First-principles data

Sr(0001) [P6₃/mmc] contact to MgO(100) [Fm3̄m] | r2SCAN+rVV10 with HSE06 band edges (remark: this method failed a lab check: a barrier's change between two metals on one substrate) | electron Schottky barrier 2.27 eV
Nd(0001) [P6₃/mmc] contact to GeSb₂Te₄(0001) [R3̄m] | r2SCAN+rVV10 with HSE06 band edges (remark: this method failed a lab check: a barrier's change between two metals on one substrate; 4f levels left out) | electron Schottky barrier 0.03 eV | hole Schottky barrier 0.09 eV
PdTe₂(0001) [P3̄m1] contact to Bi₄Ge₃O₁₂(110) [I4̄3d] | r2SCAN+rVV10 with HSE06 band edges (remark: this method failed a lab check: a barrier's change between two metals on one substrate) | electron Schottky barrier 1.53 eV
AgZn/GaN(0001̄) interface | r2SCAN with HSE06 band edges (remark: this method failed its lab check) | electron Schottky barrier 1.67 eV | hole Schottky barrier 1.48 eV
In(101) deposited on AlPO₄(101̄2) | r2SCAN+rVV10 with HSE06 band edges | electron Schottky barrier 2.72 eV
Ca(110) [Fm3̄m] contact to GeO₂(101̄0) [P3₁21] | r2SCAN+rVV10 with HSE06 band edges (remark: this method failed a lab check: a barrier's change between two metals on one substrate) | electron Schottky barrier 0.03 eV | hole Schottky barrier 5.40 eV
Eu/AlAs(001) interface | r2SCAN with HSE06 band edges (remark: this method failed a lab check: a barrier's change between two contacts on one III–V crystal; this method failed a lab check: a barrier's change between two nitrides or other such compounds on Si or Ge) | electron Schottky barrier 0.37 eV
a-TiO₂/ML MoS₂ interface | r2SCAN with hybrid band edges (remark: a learned potential made the glass; this method failed its lab check) | conduction band offset (TiO₂ relative to MoS₂) 0.532 eV
Mg₅Ga₂/β-Ga₂O₃(001) interface | r2SCAN with HSE06 band edges (remark: this method failed its lab check) | electron Schottky barrier -0.18 eV
HfRu(110) [Pm3̄m] contact to IrSb₃(110) [Im3̄] | r2SCAN+rVV10 with HSE06 band edges (remark: this method failed a lab check: a barrier's change between two metals on one substrate) | electron Schottky barrier 0.31 eV | hole Schottky barrier 0.39 eV
R-3m PtTe(0001) on Pnnm FeSe2(010) | r2SCAN+rVV10 with HSE06 band edges (remark: this method failed a lab check: a barrier's change between two metals on one substrate) | electron Schottky barrier 1.05 eV | hole Schottky barrier 0.50 eV
ML PbI₂ contacted by NiAl(110) | r2SCAN+rVV10 with HSE06 band edges (remark: this method failed a lab check: a barrier's change between two contacts, against spectra) | electron Schottky barrier 0.331 eV
Ni/InGaAs₂(001) interface | r2SCAN with HSE06 band edges (remark: this method failed a lab check: a barrier's change between two contacts on one III–V crystal; this method failed a lab check: a barrier's change between two nitrides or other such compounds on Si or Ge) | electron Schottky barrier 0.09 eV
a-Sc₀.₈Zn₀.₂O₁.₄/GaN interface | r2SCAN with hybrid band edges (remark: a learned potential made the glass; this method failed a lab check: barrier for electrons) | conduction band offset (Sc₀.₈Zn₀.₂O₁.₄ relative to GaN) 1.586 eV
TaSi2 on CdZnTe2(110) | r2SCAN with HSE06 band edges (remark: this method failed a lab check: a barrier's change between two contacts on one III–V crystal; this method failed a lab check: a barrier's change between two nitrides or other such compounds on Si or Ge) | electron Schottky barrier 0.43 eV
Hf₃Rh₅/Ga₂AsSb(110) interface | r2SCAN with HSE06 band edges (remark: this method failed its lab check) | electron Schottky barrier 0.12 eV | hole Schottky barrier 0.29 eV